orthorhombic lead cadmium oxide (Pb23CdO24) (space group Amm2) by HSE06+D3 -> computed bandgap 1.83 eV